DFT results

Crystal, Space group, System, Method, Remark, Result
the reaction Si2H6* + I* → SiH3SiH2* + HI* on Si-terminated TaSi2(10-12), -, -, harmonic transition-state theory on rev-vdW-DF2, this method missed its lab check on barriers, "log10 of the reverse rate coefficient in s⁻¹ per surface site at 300 °C, for unit coverages of the reacting species 11.5"
gamma-indium monoselenide, -, W interstitial, r2SCAN+rVV10, -, "shortest W–Se separation, defect charge +3 2.66 Å; shortest W–Se separation, defect charge 0 2.47 Å"
tetragonal SnO2 (P42/mnm) with 6.25% of the Sn atoms replaced by Si (1.7×10²¹ cm⁻³), -, "periodic array of neutral dopants, at the undoped r2SCAN lattice, no spin-orbit coupling", r2SCAN, not checked against measurements, ratio of free-carrier concentration in the host bands to dopant concentration 0.00
α-Ga2O3, R-3c, "As on Ga's site, neutral, 1e20 defects/cm³", PBEsol (partly with r2SCAN force constants) + T-matrix and Boltzmann transport, the same calculation in r2SCAN missed its lab check; may not be converged in the phonon mesh, 300 K lattice thermal conductivity k⊥c 13.9 W/(m·K); κL ∥ c at 300 K 14.5 W/(m·K)
"near-interfacial N-centered dangling bond in Al2O3-on-Al0.25Ga0.75N(0001) (back-bond atoms: 2 Ga, 1 Al)", -, "1.1 Å into the Al0.25Ga0.75N from interface 2, the N face, (000-1), of Al0.25Ga0.75N against Al2O3, total charge 0, reaction: N• + H2 → N-H + H", HSE06, one path at one site in one model; a doubtful saddle; no saddle lies above both ends; not checked against measurements, ETS − EFS 0.61 eV
He + Cl system (two neutral atoms in free space), -, "lowest electronic state found, relative to the separate atoms", scalar-relativistic MP2, not checked against measurements, E_int at R = 2 Å 0.367 eV; E_int at R = 2.2 Å 0.163 eV; E_int at R = 2.4 Å 0.065 eV; E_int at R = 2.6 Å 0.022 eV
Mg in place of Al at the 180° domain wall on (21-30) in wurtzite AlN, -, "an IDB* with a kink every 2½ cells, whose step moves those kinks, at +2% biaxial strain across the polar axis, charge -1, one defect per 82 Å² of wall", r2SCAN+rVV10, not checked against measurements, energy barrier for moving the defect-free domain wall over the same wall area 0.835 eV
monolayer CuInP2S6 in the CuInP2S6-type structure, -, "at +1% biaxial strain, relaxed from a polar start, dipole pointing up", PBEsol, the same calculation in r2SCAN+rVV10 missed its lab check, height of the mobile cation above the layer's middle 1.364 Å
V_O in an amorphous-HfO2 stack between Ti3AlC(001) electrodes, -, "6.1 Å from the electrode's outer plane at interface 1, in the amorphous HfO2, at a site bonded to 3 Hf, 7.2×10¹³ per cm²", r2SCAN, one site in one model; not checked against measurements, formation energy with the electron reservoir at the electrode Fermi level and O2 molecules as the atomic reservoir 6.54 eV; scavenging energy for moving this site's O to an interstitial site inside the electrode (negative = favourable) 2.18 eV; energy cost of moving oxygen from this site into an existing carbon vacancy in the electrode (negative when favourable) 0.68 eV; O transfer energy from this site to the nearer interface (negative = favourable) 1.62 eV
amorphous InGaZnO4 of low density (5.53 g/cm³), -, "Ga atom (with a share of the trapped electrons; neighbours O at 1.86, 1.91 and 1.91 Å; nearest metal Zn at 2.49 Å; 1.87 Å from the defect) at an O vacancy (charge 0; the missing O was bonded to 1 Ga and 2 Zn; nearest metals Zn at 1.7 Å, Ga at 1.9 Å, Zn at 2.5 Å, Zn at 3.3 Å and Ga at 3.8 Å)", LAK ΔSCF on r2SCAN geometries, not checked against measurements; a learned potential made the glass; it may ionize in a larger cell, ΔBE(Ga 2p) relative to the Ga mean in the defect-free film -1.27 eV
cubic InP (indium(III) phosphide), #216, intrinsic stacking fault on (111), PBEsol on r2SCAN geometries, -, "potential energy offset for electrons across the fault, cation-face side minus anion-face side 0.023 eV"
gaseous W(NtBu)(NMe2)⁺, -, "singlet, cation of: (tert-butylimido)(dimethylamido)tungsten", ωB97X-D3(BJ), a ground state's spin is unsure, Hirshfeld charge on W 0.61 e; total Hirshfeld charge of the NC(CH₃)₃ imido fragment 0.10 e; NMe₂ fragment Hirshfeld charge 0.29 e
gas-phase dissociation tBuCOOH → CH3C(CH2)(CH3)C(O)OH + H, -, parent molecule: pivalic acid, B2GP-PLYP-D3(BJ)//ωB97X-D3(BJ), not checked against measurements, energy required to break the bond at T = 0 K 4.25 eV
the reaction CH2CH* → CH2C* + H* on Co/Si-terminated CoSi2(110), -, -, r2SCAN+rVV10//rev-vdW-DF2, not checked against measurements, "energy change of the surface reaction, each species adsorbed on its own 0.72 eV"
AlH3/Mo(110) adsorption system, -, -, optB88-vdW//rev-vdW-DF2, "the same calculation in rev-vdW-DF2 missed its lab check; some starts fell apart, so it may be short-lived", adsorbate binding energy (negative = attractive) -3.09 eV; formation energy referenced to solid aluminum and H2 gas -1.88 eV
gaseous MoCp(CO)3, -, name: tricarbonyl(cyclopentadienyl)molybdenum, ωB97M-V//ωB97X-D3(BJ), "not checked against measurements; may be wrong, to judge by measurements", adiabatic electron affinity Eea 2.32 eV